Cu replacing Co (site 2 of 2) in CaCo₂P₂ (calcium cobalt phosphide) in P3₂21 (substituted fraction x = 1/12) was studied in MACE-MPA-0 (machine-learned potential), where its substitution energy E_sub equals 1.29 eV.
Within r²SCAN+D3(BJ), a neutral Bi antisite on the W site in Bi₂WO₆ (bismuth tungstate) in P4₂/mnm (36-site supercell, all Δμ = 0 relative to the elemental phases) is found to have an E_form of 6.25 eV.
ordered Ga₀.₇₅Al₀.₂₅As₀.₇₅Sb₀.₂₅ in R3m was studied in HSE12s, where its computed maximum bandgap in the neighbourhood of the Fermi energy equals 0.758 eV and its computed HOMO-LUMO gap equals 0.758 eV.
Within r²SCAN, a neutral vacant Sc site (site 2 of 2) in YSc₄InN₆ (yttrium scandium indium nitride) in P3̄m1 (36-site supercell, all Δμ = 0 relative to the elemental phases) is found to have an E_form of 10.31 eV.
The (110) surface of Sc5Co4Sn in P4/mmm (6.5 Å film) was studied in PBEsol, where its E_surf equals 1.66 J m⁻².
Neutral interstitial Li in ordered Na₀.₅Li₀.₅YF₄ in Cmcm (24-atom host supercell) was studied in PBEsol, where its largest atomic spin magnetic moment equals 0.063 μ_B.
AlGaIn₆O₈Pt in F4̄3m was studied in r²SCAN, where its shear modulus (VRH average) equals 61.17 GPa, its E_Hill equals 161.0 GPa, its energy of mixing ΔE_mix (reference states: In₆Ga₂PtO₈ and In₆Al₂PtO₈, both in space group Fm3̄m) equals -0.162 meV/atom, its Poisson's ratio (Hill) equals 0.316, its isotropic aggregate VP equals 5.552 km/s and its transverse sound velocity vt of the polycrystalline aggregate equals 2.878 km/s.
AgCuIn₂STe₃ in Cm was studied in r²SCAN, where its formation energy per atom equals -0.41 eV/atom.
Y substituting for In (4-fold site) in InTe in I4/mcm (1 in 16) was studied in PET-OMat-S (machine-learned potential), where its substitution energy E_sub equals -2.02 eV.
A neutral Ti antisite on the Hf site (site 1 of 2) in Pb₃Hf₂TiO₉ (lead hafnium titanium oxide) in P3m1 (30-site supercell, all Δμ = 0 relative to the elemental phases) was studied in MACE-MPA-0 (machine-learned potential), where its E_form equals 1.49 eV.
Within HSE06, the (100) surface of RbCa2Cl5 in Immm (6.3 Å film) is found to have a CBM depth below vacuum of 1.98 eV.
CdHg₂S₃ (cadmium mercury sulfide) in Cm was studied in BEEF-vdW, where its computed HOMO-LUMO gap equals 0.173 eV.
Within r²SCAN, S replacing Sb (next to 3 Al and 1 In) in Al₃In₄P₅Sb₂ in Cm (substituted fraction x = 1/4) is found to have an a of 17.91 Å, a lattice parameter b of 4.140 Å, a c lattice constant of 10.25 Å, a doped-site bond distance d_avg, averaged over the 4 nearest neighbours of 2.546 Å and a relative change in volume per atom of -2.028 %.
Within LDA, the (112̄0) facet of Cr₂AlC (chromium aluminum carbide) in R3m (film thickness 8.4 Å) is found to have a N(E) within ~0.2 eV of EF of 0.764 states/eV per atom, a spin polarization ratio near the Fermi energy of 22.68 % and a largest atomic spin magnetic moment of 2.583 μ_B.
Within MS-PBEl, the (010) B₂CY surface in Pbam (film thickness 10.2 Å) is found to have a work function Φ of 3.00 eV.
The (001) facet of Ta₂NbC₃ (tantalum niobium carbide) in Cmcm (film thickness 6.7 Å) was studied in r²SCAN, where its N(E) within ~0.2 eV of EF equals 0.313 states/eV per atom.
Within GAM, a neutral In vacancy (next to 1 Ga and 3 S) in InGaSSe in R3m (32-atom cell, from the pure elements) (remark: doubtful: it includes the strain energy of another functional's geometry) is found to have an E_form of 2.38 eV.
Within HSE06, C substituting for N (3-fold site) in BaN3Cl in P21/m (1 in 18) is found to have a computed maximum bandgap in the neighbourhood of the Fermi energy of 2.673 eV, a computed HOMO-LUMO gap of 1.971 eV, a net spin magnetisation per cell of 1 μ_B and a largest atomic spin magnetic moment of 0.289 μ_B.
The (100) facet of SmRh₂Ge₂ (samarium rhodium germanide) in I4/mmm (film thickness 4.1 Å) was studied in PET-OMat-S (machine-learned potential), where its E_surf equals 1.37 J m⁻².
Within r²SCAN, intermetallic Mn₂Fe₂Co₃ in I4/mmm is found to have an a of 2.804 Å, a c lattice constant of 20.06 Å, a density of 8.387 g/cm³, a mean nearest-neighbor separation of 2.424 Å and a separation of the closest pair of atoms of 2.398 Å.
Within SevenNet-l3i5 (machine-learned potential), GdRhSi (gadolinium rhodium silicide) in Pnma is found to have a cell volume per atom of 18.6 Å^3/atom.
ZnCd₃Hg₂S₆ (zinc cadmium mercury sulfide) in P1 was studied in PET-OMat-S (machine-learned potential), where its formation energy per atom equals -0.49 eV/atom.
Within LDA, a two-dimensional structure of SSeSnZn in P3m1 (1 layer thick) (remark: doubtful: it includes the strain energy of another functional's geometry) is found to have a formation energy per atom of -0.43 eV/atom.
Within r²SCAN, the (110) BCaN₃Sr₂ surface in P4/mmm (film thickness 10.4 Å) is found to have a computed minimum vertical band gap of 1.253 eV.
Within PBEsol, the (001) facet of MgV₄S₈ (magnesium vanadium sulfide) in F4̄3m (film thickness 4.9 Å) is found to have an E_surf of 0.41 J m⁻².
Pd replacing Mg in antifluorite dimagnesium carbide (Pd doping level: 6.25%) was studied in r²SCAN, where its a equals 5.421 Å, its doped-site bond distance d_avg, averaged over the 4 nearest neighbours equals 2.427 Å and its relative change in volume per atom equals -0.105 %.
Within r²SCAN, the (112̄0) facet of LaAuAs (lanthanum gold arsenide) in P3m1 (film thickness 6.6 Å) (remark: doubtful: it includes the strain energy of another functional's geometry) is found to have an E_surf of 0.87 J m⁻².
Within OFR2, intermetallic YbNi₄Cd in F4̄3m (remark: 4f moments left out) is found to have a N(E) within ~0.4 eV of EF of 1.051 states/eV per atom and a largest atomic spin magnetic moment of 0.182 μ_B.
GaIn₂NSb₂ in P3m1 was studied in MACE-MPA-0 (machine-learned potential), where its bulk modulus B0 equals 50 GPa.
the (010) intermetallic MgSc₆Cu₅ surface in Cmmm (film thickness 13.8 Å) was studied in BEEF-vdW, where its N(E) within ~0.2 eV of EF equals 0.858 states/eV per atom.
Within r²SCAN, the (010) facet of MnFeB₂ (manganese iron boride) in Amm2 (film thickness 7.2 Å) is found to have a N(E) within ~0.2 eV of EF of 0.416 states/eV per atom, a spin polarization ratio near the Fermi energy of -26.61 % and a largest atomic spin magnetic moment of 3.343 μ_B.
A two-dimensional structure of P₂S₆V in R3 (2-layer-thick film) was studied in rVV10, where its cleaving energy equals 0.36 J m⁻².